Compound & Case & Theory & Remark & Net spin on the atom (in its Voronoi cell) [electrons] & Net p spin on the atom (in its PAW sphere) [electrons] \\
\hline
Si & Zn_Si–Zn_Si, charge 0, spin 1, about D3d symmetry, nucleus: Si with 4 Si at 2.35 to 2.36 Å, 5.87 Å from the atom with the most spin, mean of 12 alike & HSE06 hybrid DFT & the ground state is unsure; probably depends on the cell's size & 0.006 & 0.003 \\